Computed values

amorphous mixed oxide of indium, gallium and zinc in the atomic proportions 3:1:2, Zn atom (bonded to 4 O; 3.65 Å from the defect) at an O vacancy (charge +2; the missing O was bonded to 3 In and 1 Ga; nearest metals Ga at 2.2 Å, In at 2.3 Å, In at 2.4 Å, In at 2.5 Å and Zn at 3.2 Å) by r2SCAN (remark: such values missed their lab check; a learned potential made the glass) => quadrupole coupling C_Q of ⁶⁷Zn 16.9 MHz, field-gradient asymmetry η 0.44
reaction MoCp(NH)* + H* → Mo(NH)* + CpH* on Mo/N-terminated β-Mo2N(001) by harmonic transition-state theory on optB88-vdW//rev-vdW-DF2 (remark: the same calculation in rev-vdW-DF2 missed its lab check on barriers; the saddle is only one stage's, and another may be higher; the barrier may be too low, as DFT didn't follow the whole path; DFT didn't follow the whole path; the saddle is mainly another motion than the bond's breaking) => log10 of the forward rate constant in s⁻¹ (200 °C, per site at unit coverages) -12.7, log10 of the forward rate constant in s⁻¹ (300 °C, per site at unit coverages) -8.2, log10 of the forward rate constant in s⁻¹ (400 °C, per site at unit coverages) -5.0
BaNb7O9 [P4/mmm], r2SCAN lattice parameters and atomic positions by r2SCAN + spin-orbit coupling => mean Fermi velocity 4.76 ×10⁵ m/s
O-site Cl in amorphous In-Ga mixed oxide ([In]:[Ga] = 1:1), O site originally coordinated by Ga (2.02 Å) and three In (2.09, 2.17 and 2.33 Å) by HSE06 (remark: a learned potential made the glass; not checked against measurements; one site in one model) => reaction energy of filling the O vacancy (negative if favourable) (from ½Cl2, charge 0 when empty and +1 when filled, Fermi level at the conduction band minimum) -0.72 eV, reaction energy of filling the O vacancy (negative if favourable) (from ½Cl2, charge +2 when empty and +1 when filled, Fermi level at the conduction band minimum) -2.18 eV